Calculated properties

a-InGaO (In:Ga = 1:5), Ga atom (bonded to 4 O; 2.87 Å from the defect) at an O vacancy (charge 0; the missing O was bonded to 3 Ga; nearest metals Ga at 1.5 Å, Ga at 1.8 Å, Ga at 2.4 Å, Ga at 2.9 Å and In at 3.6 Å); LAK on r2SCAN geometries (remark: such values missed their lab check; a learned potential made the glass); ⁷¹Ga quadrupolar coupling constant C_Q 13.6 MHz
non-crystalline In–Ga–Zn oxide with [In]:[Ga]:[Zn] = 2:3:1, Ga atom (bonded to 5 O; to 4 O without the defect; 3.73 Å from the defect) at interstitial H (charge +1; as a hydroxyl; nearest metals Ga at 2.5 Å, Ga at 2.6 Å, Ga at 2.6 Å, Zn at 2.7 Å and In at 2.8 Å); LAK on r2SCAN geometries (remark: such values missed their lab check; a learned potential made the glass); ⁷¹Ga quadrupolar coupling constant C_Q -21.3 MHz
a-InGaO (In:Ga = 1:2), Ga atom (bonded to 4 O; 3.34 Å from the defect) at an O vacancy holding one H (charge +1; as H on metal; the missing O was bonded to 2 Ga; nearest metals Ga at 1.8 Å, Ga at 2.0 Å, Ga at 2.7 Å, In at 3.3 Å and In at 3.6 Å); LAK on r2SCAN geometries (remark: such values missed their lab check; a learned potential made the glass); ⁷¹Ga quadrupolar coupling constant C_Q -14.9 MHz
amorphous In-Ga oxide (In:Ga = 1:1), Ga atom (bonded to 4 O; 3.87 Å from the defect) at an O vacancy holding one H (charge +1; as H on metal; the missing O was bonded to 2 In and 2 Ga; nearest metals Ga at 2.1 Å, In at 2.2 Å, Ga at 2.4 Å, In at 2.9 Å and In at 3.4 Å); HSE06 on r2SCAN geometries (remark: such values missed their lab check; a learned potential made the glass; the structure isn't a minimum in HSE06; the sign means little, as η is near 1); ⁷¹Ga quadrupolar coupling constant C_Q -20.7 MHz